Ga₂Pt₄NiMg in P4/mmm by r²SCAN -> first-neighbor distance r(Ni–Pt) 2.65 Å, first-neighbor distance r(Pt–Ga) 2.65 Å, first-neighbor distance r(Mg–Pt) 2.70 Å
Co₃Cu₃Te₂O₁₆ in P1 by r2SCAN+U -> bandgap pressure coefficient αP -2.4 meV/GPa, calculated dE_g/d ln V 0.31 eV, calculated direct band gap deformation potential ∂Eg,dir/∂ln V 0.50 eV, d(log moment)/d(log volume) 2.75, hydrostatic bulk modulus 128 GPa
AlNi₈Fe₂ in C2/m by r²SCAN -> C11 331 GPa, C12 165 GPa, C13 103 GPa, C22 258 GPa, C23 166 GPa, C33 341 GPa
Rh₂V₃ in I4/mmm by r²SCAN -> width of the hyperbolic frequency range 0.00 eV, interband ε2 averaged over 800–2500 nm 60
La3AgSnS7 in P63 by r²SCAN -> C11 103 GPa, C12 33.7 GPa, C13 48.5 GPa, C33 80.5 GPa, C44 33.6 GPa
PbRb₂P₂S₆ in R3̄m by r2SCAN+rVV10 -> first-neighbor distance r(P–S) 2.02 Å, first-neighbor distance r(Pb–S) 2.90 Å, first-neighbor distance r(Rb–S) 3.52 Å
Tl₃At₂Br in Immm by HSE -> calculated minimum vertical gap between the valence and conduction bands 2.20 eV, bandgap calculated with spin–orbit coupling (SOC) 1.59 eV, calculated min. direct gap (incl. SOC) 1.59 eV
Pb₂Rb₃Br₃Cl₄ in Imm2 by r2SCAN+rVV10 -> mean Bader atomic volume of rubidium 31.2 Å^3, mean Bader atomic volume of lead 24.2 Å^3, mean Bader atomic volume of bromine 41.9 Å^3, mean Bader atomic volume of chlorine 37.5 Å^3
PuMnBa₂O₆ in Fm3̄m by r2SCAN+U -> Bader partial charge averaged over Ba sites 1.57 e, Bader partial charge averaged over Mn sites 1.99 e, Bader partial charge averaged over Pu sites 2.38 e, Bader partial charge averaged over O sites -1.25 e
Mn₃Ni₂O₈ in C2/m by r2SCAN+U -> DOS effective mass md* of the conduction band 2.7 m₀, 300 K effective density of conduction-band states NC 1.1e+20 cm^-3, energy difference from the first conduction band to the next with the same spin 0.19 eV, energy separation to the opposite-spin conduction band minimum 0.43 eV, effective mass (holes) 2.0 m₀, DOS effective mass m*_DOS (holes) 2.4 m₀
GaPt₆Y₂B in R3̄m by r²SCAN -> bandgap calculated with spin–orbit coupling (SOC) 0.00 eV
K2MnH9 in P-62m by r²SCAN -> E(VB) − E(VB−1) 0.00 eV
Mg₄La in Immm by r²SCAN -> electronic DOS at the Fermi energy 0.62 per eV per atom
PdAgF₄ in P2₁/c by r²SCAN -> me* along b 1.9 m₀, electron mass 3° off the [101̄] direction 2.1 m₀, electron mass 4° off the [101] direction 3.3 m₀
Sn₃Rh₄Ca₂ in Cmce by r²SCAN -> E_form -0.65 eV/atom
Cr₂YCsO₈ in P3̄m1 by r²SCAN -> average volume per atom 19.7 Å3/atom
RhMn₂O₆ in P3̄1m by r2SCAN+U+rVV10 -> Bader partial charge averaged over Mn sites 1.99 e, Bader partial charge averaged over Rh sites 1.63 e, Bader partial charge averaged over O sites -0.93 e
ZrTl₃Sb₃S₈ in R3̄m by r2SCAN+rVV10 -> bandgap pressure coefficient αP -17.0 meV/GPa, calculated dE_g/d ln V 0.75 eV, calculated direct band gap deformation potential ∂Eg,dir/∂ln V 3.30 eV, hydrostatic bulk modulus 43.7 GPa
TaHfBiO₆ in P3̄1c by r²SCAN -> Vzz(O) 3.45 ×10²¹ V/m², O-site field-gradient asymmetry parameter 0.25, magnitude of the O quadrupole coupling constant 2.13 MHz, highest ν_NQR(O) 0.632 MHz
Ca2Zn6Sn in P-3m1 by r²SCAN -> ρλ along the worst axis 17.5 ×10⁻¹⁶ Ω m²
Sr3OsN3 in P63/m by r²SCAN -> average volume per atom 19.8 Å3/atom
C₁₄H₈O₃ in C2/c by r2SCAN+rVV10 -> E_hull 193 meV atom⁻¹, cohesive energy per atom 5.62 eV/atom, volumetric mass density 1.62 g/cm^3
InCu₂YBa₂O₇ in P4/mmm by r2SCAN+U -> magnetic moment 0.00 μ_B/atom
YbCN3H3 in P63/m by r²SCAN -> C11 95.1 GPa, C12 16.2 GPa, C13 16.9 GPa, C33 78.8 GPa, C44 11.7 GPa